crystal & space group & functional & states at Fermi level [per eV per atom] \\
\hline
MnP-type iridium monosilicide & - & DFT (r2SCAN) & 0.349 \\
Mg$_2$Ti$_3$C$_2$O$_3$ & R$\bar{3}$m & DFT (r2SCAN) & 0.20 \\
ZrTa2S6 & C2/m & r²SCAN+rVV10 & 0.463 \\